Computed values

formula  symmetry  case  method  remark  result  experiment
FeCoPdNi  Pmmm  +1.5% uniaxial strain along [010]  DFT-PBEsol  -  lattice parameter a 3.538 Å; cell length b 3.641 Å; lattice parameter c 3.680 Å; mass density 9.805 g/cm3; average distance from each atom to its closest neighbor 2.538 Å; shortest Pd nearest-neighbour distance 2.538 Å  -
hexagonal AlBNP  P-6m2  under biaxial strain of +2% in the (0001) plane, other dimensions fixed  HSE06@PBE  -  calculated direct band gap 0.835 eV  -
orthorhombic NbVO4  Cmmm  (001) plane strained biaxially by +2.25%  DFT-PBE  not the ground state  magnetic moment per atom 0.00 μB per atom  -
cubic InWO3  Pm-3m  +1.5% uniaxial deformation along [001], cell otherwise fixed  DFT-PBE  doubtful  N(E) within ~0.2 eV of E_F 0.241 states/eV per atom  -
trigonal W4S3Se5  P3m1  under biaxial strain of +2% in the (0001) plane, other dimensions fixed  GFN1-xTB (tight binding)  -  calculated direct band gap 1.303 eV  -
rhombohedral PbAl4  R-3m  -  PET-OMat-S (machine-learned potential)  without LO-TO splitting  highest Γ-point phonon frequency 316 cm^-1  -
monoclinic TaNb3Se8  P2/m  -1.5% strain applied along the [100] axis  DFT-PBEsol  -  lattice parameter a 5.657 Å; cell length b 3.411 Å; lattice parameter c 13.10 Å; mass density 7.170 g/cm3; average distance from each atom to its closest neighbor 2.546 Å; shortest Nb nearest-neighbour distance 2.545 Å  -
tetragonal AlSe  I4/mcm  -  DFT-PBEsol  -  V/N 22.0 Å^3/atom  -
B1 LiCl  -  (110) plane strained biaxially by +4.5%  DFT-PBEsol  -  average electron effective mass 0.46 m0  -
monoclinic SnWO5  Pm  -3.6% uniaxial deformation along [001], cell otherwise fixed  DFT-PBE  -  average distance from each atom to its closest neighbor 1.901 Å; shortest W nearest-neighbour distance 1.800 Å; longest W–neighbour distance in the first coordination sphere 2.025 Å  -
cubic CsLiCrO4  F-43m  -  AM05  -  enthalpy of formation -2.22 eV/atom  -
tetragonal In2Te5  I4/m  -  DFT-PBEsol  doubtful  ε_∞ (isotropic average) 16.25; long-wavelength index of refraction (isotropic average) 4.031  -
tetragonal Sr2IrCoO6  I4/m  -  PET-OMat-S (machine-learned potential)  without LO-TO splitting  highest Γ-point phonon frequency 683 cm^-1  -
monoclinic HfW2O6  C2  -  DFT-PBEsol  -  mass density 8.619 g/cm3; average distance from each atom to its closest neighbor 1.913 Å; lattice parameter a 10.64 Å; cell length b 3.955 Å; lattice parameter c 6.055 Å; angle between the a and c axes of the conventional cell 103.9 deg  -
wurtzite GaP  P63mc  -  DFT-PBEsol  -  θ_D from elastic constants 430.8 K  GaP (F-43m): Debye temperature 446 K (300 K)
TiSiO4  P63mc  +1% biaxial strain in the (0001) plane, other dimensions held  rigid-ion Morse (force field)  -  total energy per atom referenced to zero strain 2.999 meV/atom; average in-plane stress (tensile positive) 2.393 GPa  -
orthorhombic VCuO4  Imma  +1% strain applied along the [001] axis  DFT-r2SCAN  -  total energy per atom referenced to zero strain 0.033 meV/atom; tension-positive uniaxial stress 0.621 GPa  -
Ir2FeSn  Fm-3m  -  DFT-PBEsol  -  mass density 15.47 g/cm3; average distance from each atom to its closest neighbor 2.691 Å; lattice parameter a 6.214 Å; average distance from the Ir site to its 8 nearest neighbors 2.691 Å  -
orthorhombic Hf3VCN3  Amm2  -  DFT-PBE  -  mass density 11.81 g/cm3; average distance from each atom to its closest neighbor 2.211 Å; lattice parameter a 3.169 Å; cell length b 8.990 Å; lattice parameter c 6.319 Å; average distance from the Hf site to its 6 nearest neighbors 2.248 Å  -
Y5Si3B  P63/mcm  -  PET-MAD-S 1.6 (machine-learned potential)  -  enthalpy of formation -0.65 eV/atom  -
YTiAl2O6  I-42m  -  rVV10+U  -  direction-averaged hole mass m_h (harmonic mean) 2.260 m0; maximum local spin moment 0.772 μB  -
monoclinic InGaAl2O6  Cm  -  DFT-PBE  -  V/N 11.2 Å^3/atom  -
trigonal LuCuNBr  P3m1  -  DFT-PBE  -  calculated band gap 1.66 eV  -
Sn2GeSiO8  Cmm2  +3% biaxial strain in the (010) plane, other dimensions held  DFT-PBE  -  min. optical phonon freq. at Γ (imag. as negative) 73.83 cm^-1  -
tetragonal Cu3PTe4  I-42m  (100) plane strained biaxially by +2%  MACE-MPA-0 (machine-learned potential)  -  total energy per atom referenced to zero strain 3.576 meV/atom; average in-plane stress (tensile positive) 1.078 GPa  -
rhombohedral Hf2VWMn4  R-3m  -  PET-OMat-S (machine-learned potential)  -  elastic stiffness coefficient c44 101.4 GPa; Hill-averaged Poisson ratio 0.326; aggregate compressional wave velocity V_P 4.949 km s⁻¹; polycrystalline transverse sound velocity 2.516 km s⁻¹; θ_D from elastic constants 347.6 K  -
Ge2SSe  -  sheet, +4% equibiaxial in-plane strain  DFT (LDA)  -  IP 5.13 eV  -
Pt5B4  P63/mmc  on the lattice of Rh5B4  DFT-PBEsol  -  calculated band gap 0.00 eV  -
Tl4PtNiH4  P4/mmm  -  DFT-PBEsol  -  N(E) within ~0.2 eV of E_F 0.230 states/eV per atom  -
B2 MgAu  -  -  DFT-r2SCAN  -  mass density 10.54 g/cm3; average distance from each atom to its closest neighbor 2.829 Å; lattice parameter a 3.267 Å; average distance from the Au site to its 8 nearest neighbors 2.829 Å  a = 3.259 Å (CsCl type)
Cs2HfVBr6  P-3m1  -  BLYP  -  magnetic moment per atom 0.10 μB per atom  -
tetragonal La2TiScO6  P4/mmm  -  DFT-PBEsol  -  V/N 12.5 Å^3/atom  -